Computed values

compound & symmetry & system & method & remark & result \\
\hline
an extra Cd atom in organosilicate glass (SiCOH) with CH2 as a quarter of its bridges & - & charge +2, mean over cells' lowest sites & r2SCAN & the glass is a bond-switching model & net Bader charge of Cd 1.39 e; total magnetisation 0 Bohr magnetons \\
one Cd atom on free-standing pristine monolayer h-BN & - & where it lands & r2SCAN+rVV10 & - & net Bader charge of Cd 0.03 e; Hirshfeld magnetic moment of Cd 0.00 Bohr magnetons; total magnetisation 0 Bohr magnetons; shortest Cd–N distance d_min 3.60 Å; shortest Cd–B distance d_min 3.60 Å \\
gallium arsenide (GaAs) & F-43m & substitutional Cd on the Ga site at the (111) extrinsic stacking fault, charge -1 & r2SCAN (VASP) & - & net atomic charge of Cd from Bader analysis, site nearest the fault plane 0.5 e; minimum Cd–As separation for the site nearest the fault plane 2.579 Å; Cd off-site displacement (site nearest the fault plane) 0.01 Å; QTAIM charge of Cd at a site remote from the fault 0.5 e; minimum Cd–As distance far from the fault plane 2.578 Å; distance of the Cd atom from its ideal site in the bulk-like region far from the fault 0.01 Å \\
rhodium (Rh) & Fm-3m & Cd_Rh at the (111) CTB & r2SCAN & - & net atomic charge of Cd from Bader analysis, site nearest the fault plane 0.45 e; shortest interatomic distance from Cd at the site adjacent to the fault plane (closest site) 2.734 Å; QTAIM charge of Cd at a site remote from the fault 0.46 e; shortest bond length of Cd in the bulk-like region away from the fault 2.731 Å; ΔV_rel at a site remote from the fault plane 4.8 Å³ \\
Cd atom inserted into amorphous InGaZnO4 & - & charge +2, mean over cells' lowest sites & r2SCAN & a learned potential made the glass & net Bader charge of Cd 1.29 e; total magnetisation 0 Bohr magnetons \\
Cd atom inserted into amorphous SiO2 & - & charge 0, mean over cells & r2SCAN & a learned potential made the glass & q_Bader(Cd) at the migration saddle 0.16 e; total magnetization at the diffusion saddle point 0 Bohr magnetons; first-neighbor distance of Cd at the saddle point for migration 2.65 Å; host strain energy at the saddle point of the hop 0.52 eV \\
copper (Cu) & Fm-3m & Cd_Cu at the (111) CTB & r2SCAN & - & net atomic charge of Cd from Bader analysis, site nearest the fault plane 0.19 e; shortest interatomic distance from Cd at the site adjacent to the fault plane (closest site) 2.599 Å; QTAIM charge of Cd at a site remote from the fault 0.19 e; shortest bond length of Cd in the bulk-like region away from the fault 2.598 Å; ΔV_rel at a site remote from the fault plane 8.5 Å³ \\
indium phosphide (InP) & F-43m & Cd_In at the ISF on the (111) plane, charge -1 & r2SCAN (VASP) & - & net atomic charge of Cd from Bader analysis, site nearest the fault plane 0.6 e; minimum Cd–P separation for the site nearest the fault plane 2.566 Å; Cd off-site displacement (site nearest the fault plane) 0.00 Å; QTAIM charge of Cd at a site remote from the fault 0.6 e; minimum Cd–P distance far from the fault plane 2.562 Å; distance of the Cd atom from its ideal site in the bulk-like region far from the fault 0.02 Å \\
one Cd atom on a perfect hexagonal SiO2 bilayer sheet without a substrate & - & where it lands & r2SCAN+rVV10 & - & net Bader charge of Cd 0.05 e; Hirshfeld magnetic moment of Cd 0.00 Bohr magnetons; total magnetisation 0 Bohr magnetons; shortest Cd–O distance d_min 3.71 Å; shortest Cd–Si distance d_min 4.38 Å \\
Cd dissolved interstitially in amorphous silicon nitride SiN:H with 20% H & - & charge 0, mean over cells & r2SCAN & the glass is a bond-switching model & q_Bader(Cd) at the migration saddle 0.57 e; total magnetization at the diffusion saddle point 0 Bohr magnetons; first-neighbor distance of Cd at the saddle point for migration 2.16 Å; host strain energy at the saddle point of the hop 3.45 eV \\
single cadmium adatom on suspended monolayer MoTe2 (1H polytype) without defects & - & where it lands & r2SCAN+rVV10 & - & net Bader charge of Cd 0.05 e; Hirshfeld magnetic moment of Cd 0.00 Bohr magnetons; total magnetisation 0 Bohr magnetons; shortest Cd–Te distance d_min 3.62 Å \\
ruthenium (Ru) & P6_3/mmc & Cd replacing Ru at the I1 fault, (0001) plane, & r2SCAN & - & net atomic charge of Cd from Bader analysis, site nearest the fault plane 0.25 e; shortest interatomic distance from Cd at the site adjacent to the fault plane (closest site) 2.735 Å; QTAIM charge of Cd at a site remote from the fault 0.26 e; shortest bond length of Cd in the bulk-like region away from the fault 2.713 Å; ΔV_rel at a site remote from the fault plane 4.9 Å³ \\